cubic Li2MgC (space group Fm-3m, #225) by r2SCAN meta-GGA → magnetic moment 0.00 μB/atom